First-principles data

With r²SCAN, we obtain for the recoil ejection of N from the surface of surface obtained by adding 8.4 O atoms per nm² to the bare (100) face of TiN (N atom 2.26 Å below the topmost atom, with 3 N-Ti bonds to the surface, recoil along the outward surface normal, 0.71 nm² cell, 0 K) a mean length of its N–Ti bonds with the surface prior to the kick of 1.92 Å, a net Bader charge of the kicked nitrogen atom prior to recoil of -1.33 e and an avg. Bader charge (bonded Ti neighbors, pre-kick) of 1.92 e.